Calculated properties

| compound | space group | method | result |
|---|---|---|---|
| MoNi2Rh | Pmmn | r2SCAN meta-GGA | average volume of molybdenum atoms by Bader partitioning 12.8 Å^3; average volume of nickel atoms by Bader partitioning 11.0 Å^3; average volume of rhodium atoms by Bader partitioning 14.9 Å^3 |
| H9Si3N | No. 2 | r2SCAN+rVV10 | second-order elastic constant C45 1.4 GPa; second-order elastic constant C46 1.8 GPa; second-order elastic constant C56 0.0 GPa |
| Mn4Ni2Zn3O12 | No. 15 | r2SCAN+U | first-order pressure coefficient of the electronic gap 2.3 meV/GPa; calculated band-gap deformation potential dE_g/d ln V -0.42 eV; calculated direct-gap volume deformation potential aV -0.87 eV; logarithmic volume derivative of the magnetic moment 0.35; inverse volume compressibility 183 GPa |
| Cu2YS3 | No. 12 | r2SCAN meta-GGA | unscreened plasma energy of the conduction electrons 2.13 eV; minimum principal-axis bare plasma energy ħω_p,min 1.61 eV; first (lowest) plasmon energy 18.06 eV; solar absorptance αs (opaque) 71 %; visible light transmittance of a 10 nm film 70 %; width of the hyperbolic frequency range 0.06 eV |
| HfSc3Rb3S8 | No. 166 | r2SCAN+rVV10 shifted to the HSE06 gap | ordinary refractive index at 589 nm 2.52; real part of the refractive index for E ∥ c at 589 nm 2.28 |
| ZrPu3Ca4N8 | No. 166 | r2SCAN meta-GGA | Zr–N nearest-neighbor distance 2.30 Å; Pu–N nearest-neighbor distance 2.34 Å; Ca–N nearest-neighbor distance 2.53 Å |
| GaLiPo2 | No. 122 | r2SCAN+rVV10 | calculated smallest direct gap 1.12 eV; calculated Eg (with SOC) 0.35 eV |
| Sn2MgLa | No. 121 | r2SCAN meta-GGA | bulk modulus 57 GPa |
| In2O2F6 | No. 69 | r2SCAN+rVV10 shifted to the HSE06 gap | real part of the refractive index for E ∥ a at 589 nm 1.48; refractive index nb at 589 nm 1.39; real part of the refractive index for E ∥ c at 589 nm 1.37 |
| La2ScNiRh2Sn3 | Amm2 | r2SCAN meta-GGA | volume-normalised absorption cross-section of a small spherical particle in water over 400–700 nm 13 μm²/μm³; volume-normalised absorption cross-section of a small spherical particle in water over 700–1350 nm 4.1 μm²/μm³ |
| Ni4Fe5 | No. 139 | r2SCAN meta-GGA | volume 11 Å^3/atom |
| NbPd8Cu2 | C2/m | r2SCAN meta-GGA | width of the hyperbolic frequency range 0.00 eV; mean imaginary part of the interband dielectric function from 800 to 2500 nm 64 |